DFT results

r2SCAN meta-GGA gives trigonal ScZrCdB₃ (P-3m1, No. 164) a shear modulus of 83 GPa and a Young's modulus of 206 GPa.
r2SCAN meta-GGA gives cubic WTc₂Si (Fm-3m, No. 225) a shear modulus of 124 GPa and a Young's modulus of 329 GPa.
r2SCAN meta-GGA gives orthorhombic PtHfO₄ (Cmmm, No. 65) a shear modulus of 93 GPa and a Young's modulus of 248 GPa.
r²SCAN+rVV10 gives rhombohedral LiSc₆RuI₁₂ (R-3, No. 148) a shear modulus of 17 GPa and a Young's modulus of 41 GPa.
r2SCAN meta-GGA predicts that rhombohedral CaSn₂P₂ (R-3m, No. 166) has a shear modulus of 36 GPa and a Young's modulus of 86 GPa.
r2SCAN meta-GGA gives Ca2OsO6 (P42/mnm) a shear modulus of 37 GPa and a Young's modulus of 99 GPa.
r2SCAN meta-GGA predicts that cubic RuAs (Pm-3m, No. 221) has a shear modulus of 35 GPa and a Young's modulus of 99 GPa.
r²SCAN+rVV10 predicts that rhombohedral SbAsI₆ (R3, No. 146) has a shear modulus of 9 GPa and a Young's modulus of 21 GPa.
r2SCAN meta-GGA gives orthorhombic Ru₂TaWO₈ (Imm2, No. 44) a shear modulus of 97 GPa and a Young's modulus of 259 GPa.
r²SCAN+rVV10 predicts that tetragonal Ag₂PbZnS₄ (I-4, No. 82) has a shear modulus of 14 GPa and a Young's modulus of 38 GPa.
r2SCAN meta-GGA predicts that V2O(PO4) (I41/amd) has a shear modulus of 96 GPa and a Young's modulus of 244 GPa.
r2SCAN meta-GGA predicts that triclinic FeCo₄₇Si₂₃B (P1, No. 1) has a shear modulus of 112 GPa and a Young's modulus of 287 GPa.
r2SCAN meta-GGA gives trigonal LiPt₃Cu (P3m1, No. 156) a shear modulus of 71 GPa and a Young's modulus of 188 GPa.
r2SCAN meta-GGA gives rhombohedral Mg₁₆PdTi₁₅O₄₈ (R3, No. 146) a shear modulus of 92 GPa and a Young's modulus of 234 GPa.
r²SCAN+rVV10 gives tetragonal LiInGeSe₄ (I-4, No. 82) a shear modulus of 12 GPa and a Young's modulus of 32 GPa.
r²SCAN+rVV10 gives GdBi16ScAs6Te18 (P1) a shear modulus of 19 GPa and a Young's modulus of 48 GPa.
r²SCAN+rVV10 gives In2Se (P63/mmc) a shear modulus of 13 GPa and a Young's modulus of 35 GPa.
r²SCAN+rVV10 predicts that rhombohedral ZrTiFeNiSb₂ (R3m, No. 160) has a shear modulus of 82 GPa and a Young's modulus of 206 GPa.
r2SCAN meta-GGA gives tetragonal Sn₃O₄ (P4₂/mbc, No. 135) a shear modulus of 20 GPa and a Young's modulus of 55 GPa.
r²SCAN+U predicts that orthorhombic LiNi₂MnO₄ (Cmmm, No. 65) has a shear modulus of 92 GPa and a Young's modulus of 234 GPa.
DFT (PBEsol) gives PaVO5 (Pbcm) a shear modulus of 65 GPa and a Young's modulus of 172 GPa.
r²SCAN+rVV10 predicts that hexagonal Ni₃GeBi (P-6m2, No. 187) has a shear modulus of 48 GPa and a Young's modulus of 129 GPa.
r2SCAN meta-GGA predicts that trigonal Mo₃Au₂N₂ (P-3m1, No. 164) has a shear modulus of 67 GPa and a Young's modulus of 183 GPa.
DFT-LDA predicts that orthorhombic Ni₇AlP (Pmmm, No. 47) has a shear modulus of 95 GPa and a Young's modulus of 251 GPa.
r2SCAN meta-GGA predicts that tetragonal MgAg₆In (P4/mmm, No. 123) has a shear modulus of 26 GPa and a Young's modulus of 72 GPa.
r2SCAN meta-GGA gives tetragonal SrTaO₃ (I4/mcm, No. 140) a shear modulus of 83 GPa and a Young's modulus of 218 GPa.
r²SCAN+rVV10 gives rhombohedral Ba₂Sr₂AuBi₂ (R-3m, No. 166) a shear modulus of 13 GPa and a Young's modulus of 33 GPa.
r2SCAN meta-GGA predicts that trigonal Sc₂VC₂ (P-3m1, No. 164) has a shear modulus of 70 GPa and a Young's modulus of 176 GPa.
r2SCAN meta-GGA predicts that hexagonal Rb₂Sc₂HfO₆ (P6₃/mcm, No. 193) has a shear modulus of 39 GPa and a Young's modulus of 101 GPa.
r2SCAN meta-GGA gives tetragonal CuMg₂GaSe₄ (I-42m, No. 121) a shear modulus of 22 GPa and a Young's modulus of 59 GPa.
r²SCAN+rVV10 gives triclinic KCa₇GaSn₆Te₇O₄₂ (P1, No. 1) a shear modulus of 48 GPa and a Young's modulus of 126 GPa.
r2SCAN meta-GGA predicts that La2GaAl3 (Fmmm) has a shear modulus of 52 GPa and a Young's modulus of 123 GPa.